First-principles data

CoTeI in P21/m, sheet, 2 layers | DFT (LDA) | valence band maximum below the vacuum level: 4.94 eV
Pt2CoFe2Mn(110) surface in P4mm, tetragonal, 3.7 Å slab | DFT (PBEsol) | calculated band-gap energy: 0.00 eV
Co8Fe in C2/m, monoclinic | hybrid DFT (HSE06) | calculated band-gap energy: 0.00 eV
Mg3LuSc2N3O3 in C2/m | DFT (r2SCAN) | formation energy per atom: -2.46 eV per atom
Al3GaIn2N6 in R3, rhombohedral, neutral In-site vacancy (V_In) (site 1 of 2), 48-atom host supercell | hybrid DFT (HSE06) | calculated HOMO-LUMO energy gap ΔE_HL: 0.971 eV | total spin magnetic moment of the cell: 3 Bohr magnetons | largest single-site spin moment (m_max): 0.586 Bohr magnetons
CoCaAsO4F in C2/c, monoclinic, neutral Ca on the Co site (Ca_Co), 32-atom supercell, elemental reference states | DFT (PBEsol) | E_f: -5.59 eV
Ca9In4 in I4/m, (101) surface, 9.8 Å film | hybrid DFT (HSE06) | electron work function: 2.57 eV
Zr4TiN5 in I4/m, (110) surface, 5.0 Å film | hybrid DFT (HSE06) | electron work function: 2.42 eV
Ti4CuSi4 in C2/m, (010) surface, 3.6 Å film | hybrid DFT (HSE06) | calculated band-gap energy: 0.00 eV
Ni4Sc3Y(10-10) surface in R-3m, rhombohedral, 3.8 Å slab | hybrid DFT (HSE06) (remark: doubtful: it includes the strain energy of another functional's geometry) | surface energy per unit area: 1.41 J m-2
Rh3CoAs4S4 in R3, rhombohedral | hybrid DFT (HSE06) | formation energy per atom: -0.77 eV per atom
rock salt indium monophosphide, Hf substituting for In (Hf_In), Hf doping level: 6.25% | DFT (r2SCAN) | near-Fermi-level density of states (DOS, window half-width ≈ 0.4 eV): 0.398 states/eV per atom
PtRh5 in P-62m, hexagonal, neutral Pt-site vacancy (V_Pt), Rh-rich case, periodic cell with 36 atoms | DFT (PBEsol) | E_f: 2.05 eV
ordered SiS0.5Se1.5 in Cm, monoclinic, Cl substituting for Se (Cl_Se) (site 3 of 3), substitution level 1/18 | r²SCAN+D3(BJ) | calculated largest eigenvalue gap in the neighborhood of the Fermi level: 1.869 eV | calculated HOMO-LUMO energy gap ΔE_HL: 0.164 eV
MoHfN2 in P-6m2, hexagonal, neutral N-site vacancy (V_N) (next to 3 Hf and 3 Mo), 32-atom host supercell | DFT (r2SCAN) | near-Fermi-level density of states (DOS, window half-width ≈ 0.4 eV): 0.363 states/eV per atom
delafossite silver aluminium oxide in R-3m, rhombohedral, As substituting for O (As_O), substitution level 1/14 | hybrid DFT (HSE06) | calculated HOMO-LUMO energy gap ΔE_HL: 0.000 eV | total spin magnetic moment of the cell: 1 Bohr magnetons | largest single-site spin moment (m_max): 0.360 Bohr magnetons
InSm3N in Pm-3m, cubic, Tl substituting for In (Tl_In), substitution level 1/8 | DFT (r2SCAN) | near-Fermi-level density of states (DOS, window half-width ≈ 0.4 eV): 1.628 states/eV per atom | spin polarization near E_F: 58.58 % | total spin magnetic moment of the cell: 136.4 Bohr magnetons | largest single-site spin moment (m_max): 5.399 Bohr magnetons
D022 tantalum trialuminide in I4/mmm, tetragonal, Fe substituting for Al (Fe_Al) (site 1 of 2), substitution level 1/27 | optB88-vdW (remark: doubtful: it includes the strain energy of another functional's geometry) | substitution energy E_sub: 0.89 eV
HgPdLa(10-10) surface in P-62m, hexagonal, 13.4 Å slab | DFT (r2SCAN) | surface energy per unit area: 1.11 J m-2
PtIr5Mo2 in Amm2, orthorhombic, neutral Pt on the Ir site (Pt_Ir) (site 3 of 3), 32-atom supercell, elemental reference states | optB88-vdW (remark: doubtful: it includes the strain energy of another functional's geometry) | E_f: 0.29 eV
CuLi4Br5 in R3m, rhombohedral | hybrid DFT (HSE06) | calculated largest eigenvalue gap in the neighborhood of the Fermi level: 3.360 eV | calculated HOMO-LUMO energy gap ΔE_HL: 3.360 eV
mercury(II) sulfide(100) surface in Pmn21, orthorhombic, 15.3 Å slab | MVS | optical absorption of the free-standing film at λ = 589 nm: 1.387 % | optical absorption of the free-standing film at λ = 193 nm: 25.24 %
CuNiSr2(11-20) surface in R3m, rhombohedral, 8.3 Å slab | BEEF-vdW | near-Fermi-level density of states (DOS, window half-width ≈ 0.2 eV): 0.739 states/eV per atom
Ga6P2As3Sb in Cm, monoclinic | hybrid DFT (HSE06) | formation energy per atom: -0.41 eV per atom